Calculated properties

Q: What does r2SCAN give for the point defect V_Ir^{0} in Cu1 Ir1 O4 (I41md) (24-atom supercell)?
A: The mean outward shift of the defect site's first shell of neighbours is 0.100 Å and the largest shift of a host atom is 0.614 Å.

Task: estimate the r2SCAN result for the point defect Zn_Al^{0} (4-fold site) in Al3 La2 Pd4 Zn1 (C222) (30-atom supercell).
Answer: mean outward shift of the defect site's first shell of neighbours 0.032 Å and largest shift of a host atom 0.036 Å

Q: What does PBEsol give for the point defect S_Se^{0} (site 1 of 4) in Pb6 S3 Se4 Sn1 (P1) (28-atom supercell)?
A: The mean outward shift of the defect site's first shell of neighbours is -0.056 Å and the largest shift of a host atom is 0.087 Å.

Q: What does r2SCAN give for the point defect V_Co^{0} in Ca2 Co1 N1 Pt1 (P4/mmm) (30-atom supercell) (remark: doubtful)?
A: The mean outward shift of the defect site's first shell of neighbours is -0.042 Å and the largest shift of a host atom is 0.062 Å.

Task: estimate the r2SCAN+D3(BJ) result for a neutral In vacancy (site 8 of 8) in In8TeS3Se4 (Pm) (32-atom cell).
Answer: mean outward shift of the defect site's first shell of neighbours -0.311 Å and largest shift of a host atom 1.418 Å

Q: What does r2SCAN give for the point defect Ti_Ga^{0} in Ga1 Hf1 Ti1 Zn1 (I-4m2) (32-atom supercell)?
A: The mean outward shift of the defect site's first shell of neighbours is 0.003 Å and the largest shift of a host atom is 0.032 Å.

Task: estimate the r2SCAN result for the point defect V_Sc^{0} (next to 8 Au and 6 In) in Au3 In1 Sc2 (P-3m1) (36-atom supercell).
Answer: mean outward shift of the defect site's first shell of neighbours 0.000 Å and largest shift of a host atom 0.185 Å

Task: estimate the r2SCAN result for the point defect Ca_Au^{0} in Al1 Au1 Ca1 (Pnma) (24-atom supercell).
Answer: mean outward shift of the defect site's first shell of neighbours 0.298 Å and largest shift of a host atom 0.368 Å

Q: What does r2SCAN give for the point defect V_O^{0} in O4 Pt1 Rb3 (I4/mmm) (32-atom supercell)?
A: The mean outward shift of the defect site's first shell of neighbours is 0.372 Å and the largest shift of a host atom is 0.542 Å.

Q: What does r2SCAN give for the point defect P_Sb^{0} (site 4 of 5) in Ga3 In3 P1 Sb5 (Cm) (36-atom supercell)?
A: The mean outward shift of the defect site's first shell of neighbours is -0.203 Å and the largest shift of a host atom is 0.225 Å.

Task: estimate the r2SCAN result for the point defect P_Sb^{0} in Al1 In1 P1 Sb1 (P3m1) (36-atom supercell).
Answer: mean outward shift of the defect site's first shell of neighbours -0.198 Å and largest shift of a host atom 0.224 Å

Task: estimate the r2SCAN result for the point defect V_Nb^{0} (site 4 of 4) in In1 Nb15 (Pm-3m) (32-atom supercell).
Answer: mean outward shift of the defect site's first shell of neighbours -0.024 Å and largest shift of a host atom 0.150 Å